{"formula": "rhombohedral CdCrF6", "sg": "#148", "case": "neutral antisite cadmium on the chromium sublattice, periodic cell with 32 atoms", "xc": "r2SCAN", "total spin magnetic moment of the cell [Bohr magnetons]": 4, "largest local magnetic moment (spin contribution) [Bohr magnetons]": 1.383}
{"formula": "orthorhombic Sc2Se3", "sg": "#70", "case": "silicon on the selenium site (site 1 of 2), 1-in-24 replacement", "xc": "r2SCAN", "total spin magnetic moment of the cell [Bohr magnetons]": 2, "largest local magnetic moment (spin contribution) [Bohr magnetons]": 0.406}
{"formula": "trigonal Zn4STe3", "sg": "#156", "case": "gold on the zinc site (site 4 of 4), 1-in-16 replacement", "xc": "OFR2", "remark": "doubtful: the moment doesn't fit the electron count, so bands are partly filled on this k-mesh", "total spin magnetic moment of the cell [Bohr magnetons]": 0.557, "largest local magnetic moment (spin contribution) [Bohr magnetons]": 0.083}
{"formula": "monoclinic Ba2YInSe5", "sg": "#4", "case": "arsenic on the selenium site (next to 1 Y), 1-in-20 replacement", "xc": "r2SCAN+D3(BJ)-ATM", "total spin magnetic moment of the cell [Bohr magnetons]": 1, "largest local magnetic moment (spin contribution) [Bohr magnetons]": 0.485}
{"formula": "rhombohedral InGaAl2O6", "sg": "#148", "case": "cadmium on the indium site, 1-in-4 replacement", "xc": "PBEsol+U", "total spin magnetic moment of the cell [Bohr magnetons]": 0.999, "largest local magnetic moment (spin contribution) [Bohr magnetons]": 0.100}
{"formula": "orthorhombic MgSiN2", "case": "platinum on the silicon site, 1-in-8 replacement", "xc": "HLE16", "total spin magnetic moment of the cell [Bohr magnetons]": 2.001, "largest local magnetic moment (spin contribution) [Bohr magnetons]": 0.761}
{"formula": "KTlTe2", "sg": "I4/mcm", "case": "Pb substituting for Tl, 1 in 8", "xc": "r2SCAN", "remark": "doubtful", "total spin magnetic moment of the cell [Bohr magnetons]": 0.500, "largest local magnetic moment (spin contribution) [Bohr magnetons]": 0.065}
{"formula": "monoclinic AlNbO4", "case": "rhenium on the niobium site, 1-in-6 replacement", "xc": "r2SCAN", "total spin magnetic moment of the cell [Bohr magnetons]": 2, "largest local magnetic moment (spin contribution) [Bohr magnetons]": 0.897}
{"formula": "CsSrN9", "sg": "C2/c", "case": "C substituting for N (site 2 of 5), 1 in 36", "xc": "PBEsol", "total spin magnetic moment of the cell [Bohr magnetons]": 1, "largest local magnetic moment (spin contribution) [Bohr magnetons]": 0.251}
{"formula": "tetragonal Sr3Fe2O7", "sg": "#139", "case": "nitrogen on the oxygen site (site 1 of 3), 1-in-28 replacement", "xc": "HSE06", "total spin magnetic moment of the cell [Bohr magnetons]": 31.07, "largest local magnetic moment (spin contribution) [Bohr magnetons]": 3.643}
{"formula": "tetragonal Li2CaHfF8", "sg": "#82", "case": "lead on the lithium site (site 2 of 2), 1-in-4 replacement", "xc": "r2SCAN+rVV10", "total spin magnetic moment of the cell [Bohr magnetons]": 1, "largest local magnetic moment (spin contribution) [Bohr magnetons]": 0.186}
{"formula": "KMnF3", "sg": "I4/mcm", "case": "Cu substituting for Mn, 1 in 8", "xc": "PBEsol", "total spin magnetic moment of the cell [Bohr magnetons]": 4, "largest local magnetic moment (spin contribution) [Bohr magnetons]": 4.252}
{"formula": "rhombohedral Rb2Sn2O3", "sg": "#166", "case": "bismuth on the tin site, dopant: Bi, 12.5%", "xc": "PBEsol", "remark": "doubtful", "total spin magnetic moment of the cell [Bohr magnetons]": 0.406, "largest local magnetic moment (spin contribution) [Bohr magnetons]": 0.075}
{"formula": "Eu2CoS2Te2O14", "sg": "P-1", "case": "N substituting for O (site 7 of 7), 1 in 28", "xc": "PBEsol", "total spin magnetic moment of the cell [Bohr magnetons]": 25, "largest local magnetic moment (spin contribution) [Bohr magnetons]": 6.245}
{"formula": "monoclinic Sc2InN3", "sg": "#15", "case": "neutral scandium monovacancy (site 1 of 2), periodic cell with 36 atoms", "xc": "r2SCAN+D3(BJ)", "remark": "doubtful: the moment doesn't fit the electron count, so bands are partly filled on this k-mesh", "total spin magnetic moment of the cell [Bohr magnetons]": 2.879, "largest local magnetic moment (spin contribution) [Bohr magnetons]": 0.357}
{"formula": "rhombohedral GaAl6P7", "sg": "#146", "case": "neutral aluminum monovacancy (site 2 of 2), periodic cell with 28 atoms", "xc": "PBEsol", "remark": "doubtful: the moment doesn't fit the electron count, so bands are partly filled on this k-mesh", "total spin magnetic moment of the cell [Bohr magnetons]": 1.669, "largest local magnetic moment (spin contribution) [Bohr magnetons]": 0.212}
{"formula": "monoclinic CsBiO2", "sg": "#15", "case": "neutral copper at an interstitial site, periodic cell with 32 atoms", "xc": "PBEsol", "total spin magnetic moment of the cell [Bohr magnetons]": 1, "largest local magnetic moment (spin contribution) [Bohr magnetons]": 0.155}
{"formula": "monoclinic CaAl2O4", "sg": "#11", "case": "manganese on the calcium site, 1-in-4 replacement", "xc": "r2SCAN", "total spin magnetic moment of the cell [Bohr magnetons]": 5, "largest local magnetic moment (spin contribution) [Bohr magnetons]": 4.451}
{"formula": "hexagonal NaBeSb", "sg": "#194", "case": "silicon on the antimony site, 1-in-8 replacement", "xc": "LAK", "remark": "doubtful: the moment doesn't fit the electron count, so bands are partly filled on this k-mesh", "total spin magnetic moment of the cell [Bohr magnetons]": 0.554, "largest local magnetic moment (spin contribution) [Bohr magnetons]": 0.064}
{"formula": "trigonal TiSn3S8", "sg": "#164", "case": "bromine on the sulfur site (site 3 of 4), 1-in-24 replacement", "xc": "DSH", "remark": "doubtful", "total spin magnetic moment of the cell [Bohr magnetons]": 0.500, "largest local magnetic moment (spin contribution) [Bohr magnetons]": 0.065}
{"formula": "tetragonal MgTiCu4", "sg": "#123", "case": "neutral copper monovacancy (14-fold site), periodic cell with 24 atoms", "xc": "PBEsol", "remark": "doubtful", "total spin magnetic moment of the cell [Bohr magnetons]": 1.884}
{"formula": "tetragonal Y2ScAlN4", "sg": "#82", "case": "oxygen on the nitrogen site, dopant: O, 25%", "xc": "r2SCAN", "total spin magnetic moment of the cell [Bohr magnetons]": 0.991, "largest local magnetic moment (spin contribution) [Bohr magnetons]": 0.107}
{"formula": "β-Si3N4", "case": "niobium on the silicon site, dopant: Nb, 16.7%", "xc": "r2SCANh", "remark": "doubtful", "total spin magnetic moment of the cell [Bohr magnetons]": 0.500}
{"formula": "tetragonal BaSr3S4", "sg": "#123", "case": "neutral strontium monovacancy (site 2 of 2), periodic cell with 32 atoms", "xc": "r2SCAN+rVV10", "remark": "doubtful: the moment doesn't fit the electron count, so bands are partly filled on this k-mesh", "total spin magnetic moment of the cell [Bohr magnetons]": 1.779, "largest local magnetic moment (spin contribution) [Bohr magnetons]": 0.257}